Computed values

1. hydroxylated (-111) surface of monoclinic HfO2 with 2.3 terminal OH/nm² and 2.3 bridging OH/nm², band of the O-H stretch of hydrogen-bonded OH bonded to three Hf (one mode per cell) at the reacting site after the step O-H* + O-MoO2Cl* → (O)2MoO2* + HCl (earlier: MoO2Cl2 binds at O-H and loses Cl as HCl), 1.3 nm² cell: r2SCAN+rVV10 (remark: such values missed their lab check in r2SCAN+rVV10; other bonds also changed, which the equation doesn't show; the product may have lower forms) band position (harmonic approximation) 3619 cm⁻¹, vibrational wavenumber in the harmonic approximation with hydrogen exchanged for deuterium 2634 cm⁻¹
2. 4H-CSi (space group #186), Mg(Si)-C(i) complex, 4H polytype, charge +1, Cs symmetry, local vibrational mode: the highest of 8, shared by the defect's Mg and C: HSE06 at r2SCAN's lattice harmonic wavenumber ν̃ 1067 cm⁻¹
3. α-cristobalite SiO2(101) slab bearing 4.9 single silanols (≡Si-OH) per square nanometer of surface, band of the symmetric Hf-O stretch of O bonded to C and Hf (mixed with the O-C stretch of CH3 bonded to O; one mode per cell) at the reacting site after the step O-Hf(OMe)3* + H2S → O-Hf(OMe)2(SH)* + MeOH (earlier: Hf(OMe)4 monomer binds at O-H and loses OMe as MeOH), 1.6 nm² cell: r2SCAN+rVV10 (remark: such values missed their lab check in r2SCAN+rVV10; the product may have lower forms; less sure, as it couples to atoms that were held) band position (harmonic approximation) 502 cm⁻¹, vibrational wavenumber in the harmonic approximation with hydrogen exchanged for deuterium 480 cm⁻¹
4. AsGa, S(As)-H(i) complex, charge 0, C3v symmetry, local vibrational mode: the highest of 4, mainly a stretch of Ga-H: PBEsol at r2SCAN's lattice harmonic vibrational frequency (64-site supercell, single k-point) 1614 cm⁻¹
5. H-saturated Si(100)-2×1 (two H per dimer, one on each Si), gain peak (mostly the C-C stretch of CH3 bonded to C) in the infrared difference spectrum (after less before, reacting groups only, field normal to the surface, 20 cm-1 line width) of the step Si-H* + Mo(NtBu)2(NMe2)2 → Si-Mo(NtBu)2(NMe2)* + HNMe2, 1.2 nm² cell: r2SCAN+rVV10 (remark: the product may have lower forms) band position (harmonic approximation) 1225 cm⁻¹
6. bare ruthenium (0001) substrate, band of the Zn-C stretch of CH2 bonded to C and Zn (one mode per cell) at the reacting site before the step ZnEt* → Zn* + Et* (earlier: ZnEt2 dissociates at its bond to Et), 1.0 nm² cell: r2SCAN+rVV10 (remark: such values missed their lab check in r2SCAN+rVV10) band position (harmonic approximation) 516 cm⁻¹, vibrational wavenumber in the harmonic approximation with hydrogen exchanged for deuterium 472 cm⁻¹
7. amorphous InGaZnO4 with 6.9 OH per nm², band of the Ga-O stretch of OH bonded to Ga and Hf (mixed with the Hf-O stretch of OH bonded to Ga and Hf; one mode per cell) at the reacting site after the step O-HfCl3* + H2O → O-HfCl2(OH)* + HCl (earlier: HfCl4 binds at O-H and loses Cl as HCl), 1.2 nm² cell: rev-vdW-DF2 (remark: such values missed their lab check in r2SCAN+rVV10; one small patch, and a learned potential made the glass; other bonds also changed, which the equation doesn't show; the product may have lower forms; less sure, as it couples to atoms that were held) band position (harmonic approximation) 439 cm⁻¹
8. β-Si3N4(0001) with 6.0 NH2 and 6.0 NH per nm², band of the rock of CH3 bonded to N (the lower in wavenumber of 2 such; one mode per cell) at the reacting site after the step N-Hf(NH2)(NEtMe)2* + NH3 → N-Hf(NH2)2(NEtMe)* + HNEtMe (earlier: Hf(NEtMe)4 binds at N-H and loses NEtMe as HNEtMe, then NH3 replaces the grafted group's NEtMe with NH2, releasing HNEtMe), 1.5 nm² cell: rev-vdW-DF2 (remark: such values missed their lab check in r2SCAN+rVV10; the product may have lower forms) band position (harmonic approximation) 1077 cm⁻¹
9. bare molybdenum (110) substrate, band of the up-and-down vibration of H bonded to three Mo (mixed with the in-plane vibration of H bonded to three Mo; one mode per cell) at the reacting site after the step SiHMe3 → SiMe3* + H*, 1.1 nm² cell: DFT-PBEsol (remark: such values missed their lab check in r2SCAN+rVV10; the product may have lower forms) band position (harmonic approximation) 1237 cm⁻¹
10. InP, Li(In), charge -2, Td symmetry, local vibrational mode: the highest of 3, 3-fold degenerate: PBEsol at r2SCAN's lattice harmonic vibrational frequency (64-site supercell, single k-point) 416 cm⁻¹
11. rhombohedral perovskite AlLaO3, N(O)-V(Al) complex, charge +1, C1 symmetry, local vibrational mode: the highest of 2, mainly a stretch of O-N: RPBE at r2SCAN's lattice (remark: its lab check passed, but had no case like this) harmonic wavenumber ν̃ 1071 cm⁻¹
12. diamond-cubic Ge (space group Fd-3m), Al on Ge's site next to interstitial F, at the measured lattice, charge 0, C1 but nearly Cs symmetry, local vibrational mode: the 3rd highest of 4, an asymmetric Ge-Al-Ge stretch: DFT-r2SCAN (remark: the cell may be too small) harmonic wavenumber ν̃ 404 cm⁻¹, harmonic vibrational frequency (64-site supercell, single k-point) 398 cm⁻¹